First-principles data

Crystal  System  Theory  Remark  Result
m-hafnia  nearest-neighbor V<sub>O</sub>–Nb<sub>Hf</sub> pair, charge -2, spin 1/2, on the O site with 4 Hf at a mean 2.20 Å, about C1 symmetry, nucleus: Hf with 6 O at 2.07 to 2.26 Å, 3.14 Å from the atom with the most spin  HSE  -  site spin magnetisation (Voronoi-cell integration) 0.000 electrons; l = 0 projected spin population in the atom's PAW sphere -0.001 electrons; PAW-sphere p spin population of the atom -0.001 electrons; integrated d spin density inside the atomic PAW sphere -0.001 electrons
HCOOH* → HCOO* + H* on Cp-precovered Ru(10-15) (1.8 Cp/nm²)  A = 1.69 nm²  harmonic transition-state theory on r2SCAN+rVV10//rev-vdW-DF2  the same calculation in rev-vdW-DF2 missed its lab check on clean surfaces' barriers; any barrier to entering the layer is left out  log10(s<sub>r</sub>) at 300 °C, with s<sub>r</sub> the reactive sticking coefficient without blocking by the layer 0.0
the gas-phase ligand exchange TaH3Cp2 + Zn(C2H5)2 → TaH2(C2H5)Cp2 + ZnH(C2H5)  -  ωB97M-V//ωB97X-D3(BJ)  not checked against measurements; part of the path wasn't followed, so the barrier may be higher  ΔH‡ (298 K, singlet, vs. separated reactants) 86.5 kJ/mol
interstitial H near the interface of Si3N4 on Si(111)  5.4 Å into the amorphous Si3N4 from interface 1, bonded to 1 N at charge +1, bonded to 1 Si at charge -1  HISS  one site in one model; shallow levels aren't counted; its depth differs with its charge  stable charge state at the Si VBM 1 e; defect charge state with the Fermi level at the Si conduction band edge -1 e
reaction SiF<sub>3</sub>(NHSiF<sub>3</sub>) + H<sub>3</sub>PO<sub>4</sub> → SiF<sub>3</sub>(NH<sub>2</sub>) + SiF<sub>3</sub>(OP(O)(OH)<sub>2</sub>) in water  solutes in molecular (undissociated) form, 1 M in pure water, implicit solvation only  r2SCAN-D4/SMD//B3LYP-D4  checked against only a few measurements  ΔG of reaction (25 °C) -29.0 kJ/mol
the gas-phase protolysis BBr3 + PH3 → BBr2PH2 + HBr  -  r2SCAN-D4//ωB97X-D3(BJ)  the same calculation in ωB97M-V missed its lab check on activation energies  ΔH‡(298 K) relative to separated reactants on the singlet surface 84.4 kJ/mol
gas-phase dissociation BMe2(SiMe3) → BMe2 + SiMe3  -  PBE0-D3(BJ)//ωB97X-D3(BJ)  not checked against measurements  BDE at 0 K 3.48 eV
excess Co atom in non-crystalline SnO<sub>2</sub>  charge q = +3, E<sub>F</sub> − E<sub>VBM</sub> = E<sub>g</sub>/2, mean of the per-cell minimum-energy sites  HSE06 on r2SCAN geometries  not checked against measurements; a learned potential made the glass  solution energy with a gas-phase Co atom as reference -7.45 eV
bare (010) β-Ga<sub>2</sub>O<sub>3</sub>  C atom (in C4H10AlO; bonded to H, O and 2 C) of reacted AlMe2(OiPr) (split into C4H10AlO (on Ga and O) and CH3 (on Ga)), 0.73 nm⁻² coverage  r2SCAN ΔSCF on r2SCAN+rVV10 geometries  not checked against measurements; the surface is metastable, as it has a lower form; other products may be lower  shift in carbon 1s binding energy from that of carbon bonded to H, O and 2 C in an isolated AlMe2(OiPr) molecule 0.02 eV; initial-state part of the C 1s shift (relative to C bonded to H, O and 2 C in gaseous AlMe2(OiPr)) 1.03 eV; final-state relaxation contribution to the C 1s core-level shift, referenced to C bonded to H, O and 2 C in the free AlMe2(OiPr) molecule -1.01 eV
amorphous InZnO_x (In/Zn = 1/5)  Zn atom (bonded to 4 O; 2.69 Å from the defect) at an O vacancy holding two H (charge 0; as two H on metals; the missing O was bonded to 2 In and 2 Zn; nearest metals Zn at 1.9 Å, In at 2.2 Å, In at 2.5 Å, Zn at 2.7 Å and Zn at 3.6 Å)  LAK on r2SCAN geometries  such values missed their lab check; a learned potential made the glass; the sign means little, as η is near 1  ⁶⁷Zn C_Q 26.0 MHz
initially bare rutile SnO2(110), after adsorbing 1.6 HBr per nm²  1.29 nm² cell  r2SCAN+rVV10  sensitive to the slab's thickness  vacuum-level shift ΔE<sub>vac</sub> from the unmodified surface, with the slab-interior potential as reference -0.09 eV
amorphous In<sub>3</sub>GaZn<sub>2</sub>O<sub>8</sub> with an amorphous HfO<sub>2</sub> overlayer  Hf atom (bonded to 7 O at 2.05 to 2.32 Å; bonded to the added O; 3.2 Å into the amorphous HfO2 from the interface) at interstitial O (charge 0; 2.8 Å into the amorphous HfO2 from the interface) in a stack  PBEsol ΔSCF on HSE06 geometries  atoms' shifts narrowly missed their lab check; one small model of the interface; includes a wider rearrangement of the stack; atoms move off their sites; the frozen core made Hf's shifts 21% too large in test molecules  Hf 4f BE shift vs. the same atom without the defect -0.05 eV; initial-state contribution to the Hf 4f core-level shift relative to the same atom without the defect -0.07 eV; final-state contribution to the Hf 4f core-level shift relative to the same atom without the defect 0.02 eV